Simulation summary

At the GAM level, a phosphorus atom occupying a sulfur lattice site ($\mathrm{P_{S}}$) in Y$_8$CTe$_3$S$_3$ in R$\bar{3}$m (1 out of 6) shows a density of states within about 0.4 eV of the Fermi level of 0.469 states/eV per atom.
At the optB86b-vdW level, RuCrO₄ (100) in Cmmm, No. 65 (film 12.6 angstroms in thickness) (remark: doubtful) shows a work function of 5.73 eV.
At the r²SCAN+SOC level, a molybdenum atom occupying a tungsten lattice site ($\mathrm{Mo_{W}}$) (site 2 of 2) in WIrRh$_2$ in Amm2 (1 out of 8) shows a density of states within about 0.4 eV of the Fermi level of 0.665 states/eV per atom.
At the r²SCAN level, a (10$\bar{1}$1) slab of Mg$_6$Pt$_2$Ag in P$\bar{3}$m1 (t$_{film}$ = 14.4 Å) shows a work function of 3.72 eV.
At the PBEsol+DMFT level, HfZr$_3$Ti$_4$N$_4$ in Pm shows a largest lasting moment of a d shell in the paramagnet of 0.103 μB and a largest instantaneous moment of a d shell of 1.542 μB.
At the r²SCAN level, a (10$\bar{1}$0) slab of K$_5$LiSb$_2$ in R$\bar{3}$m (t$_{film}$ = 5.1 Å) shows an electron affinity of 1.52 eV.
According to SOGGA, a neutral aluminum-on-gold antisite ($\mathrm{Al_{Au}}$) in Sr$_2$Au$_2$Al in Fdd2 (30-atom supercell, referenced to the pure elements) (remark: doubtful: it includes the strain energy of another functional's geometry) has a formation energy of 1.07 eV.
According to r²SCAN, a tungsten atom occupying a niobium lattice site ($\mathrm{W_{Nb}}$) in Zr$_3$Nb$_2$MoN$_6$ in P$\bar{6}$m2 (1 out of 8) has a density of states within about 0.4 eV of the Fermi level of 0.422 states/eV per atom.
According to LDA, CaY$_2$Al$_9$ in R$\bar{3}$m has a density of states within about 0.4 eV of the Fermi level of 0.464 states/eV per atom.
According to r²SCAN+rVV10, Fe$_5$Co in P2/m has a density of states within about 0.4 eV of the Fermi level of 0.565 states/eV per atom, a spin polarisation near the Fermi level of -46.02 % and a largest spin moment on one atom of 2.860 μB.
At the HSE06 level, a rhodium atom occupying a niobium lattice site ($\mathrm{Rh_{Nb}}$) in NbIr in P4/mmm (x_Rh = 12.5%) shows a density of states within about 0.4 eV of the Fermi level of 0.555 states/eV per atom.
At the r²SCAN+SOC level, a neutral tantalum interstitial ($\mathrm{Ta_{i}}$) in Cs$_2$TaBr$_6$ in Fm$\bar{3}$m (36-atom supercell, referenced to the pure elements) shows a formation energy of 2.85 eV.
At the PET-MAD-S 1.6 (machine-learned potential) level, a (001) slab of TlZnCl$_3$ in C2/m (t$_{film}$ = 4.9 Å) shows a surface energy of 0.07 J/m2.
At the GGA-PBEsol level, GdRuO4 in P21/c (remark: not the ground state) shows a lattice constant a of 7.513 Å, a lattice constant b of 5.295 Å, a lattice constant c of 7.338 Å, a density of 7.449 g/cm³, a mean distance to the nearest neighbour of 1.977 Å and a β of the conventional cell of 100.1 °.
According to LDA, a neutral magnesium monovacancy ($\mathrm{V_{Mg}}$) (site 2 of 2) in Mg$_2$Zn$_6$S$_7$Se in Cm (32-atom supercell, referenced to the pure elements) (remark: doubtful: it includes the strain energy of another functional's geometry) has a formation energy of 5.50 eV.
According to HSE06, a neutral cadmium monovacancy ($\mathrm{V_{Cd}}$) in BaCdS$_2$ in Pnma (cell size N$_{atoms}$ = 32) has a calculated widest gap near the Fermi level of 2.811 eV and a calculated gap between filled and empty levels of 0.000 eV.
According to HSE06, HgAl3GaSb4Te in Pm has a formation energy of -0.28 eV/atom.
According to N12, GeBiTe$_3$ in P$\bar{3}$1m has a calculated widest gap near the Fermi level of 0.399 eV and a calculated gap between filled and empty levels of 0.399 eV.
According to GGA-PBEsol, a neutral bismuth-on-tellurium antisite ($\mathrm{Bi_{Te}}$) in LaBiTe in Pnma (24-atom supercell, referenced to the pure elements) has a formation energy of 1.52 eV.
At the r²SCAN level, Mg$_4$Ag$_3$ in I4/mmm shows a density of states within about 0.2 eV of the Fermi level of 0.258 states/eV per atom.
At the LDA level, a (001) slab of scheelite-type potassium pertechnetate (t$_{film}$ = 6.3 Å) shows a calculated smallest direct gap of 3.466 eV.
At the SevenNet-0 (machine-learned potential) level, Sr4Ni4Sn2Si5Ge in Cm shows a volume of 20.3 Å³/atom.
At the GGA-PBEsol level, a (100) slab of Zr$_2$Ge (roughly 10 Å in thickness, outermost Zr sites occupied by Hf) shows a work function of 3.82 eV.
According to HSE06, a (010) slab of NiGeP$_3$ in Cc (t$_{film}$ = 10.6 Å) (remark: doubtful: it includes the strain energy of another functional's geometry) has a surface energy of 0.66 J/m2.